First-principles data

Cs2KMnAs2 (Ibam) by r2SCAN+rVV10 => Mn local moment 3.93 μ_B, As local moment -0.13 μ_B